{"compound": "CuMoO4", "space_group": "No. 2", "method": "r2SCAN meta-GGA", "C24 [GPa]": 15.2, "C25 [GPa]": 0.1, "C26 [GPa]": 4.8, "C34 [GPa]": 36.6, "C35 [GPa]": 8.8, "C36 [GPa]": 3.6}
{"compound": "NbPd4Au3", "space_group": "No. 139", "method": "r2SCAN meta-GGA", "C11 [GPa]": 227, "C12 [GPa]": 160, "C13 [GPa]": 149, "C33 [GPa]": 216, "C44 [GPa]": 62.3, "C66 [GPa]": 81.7}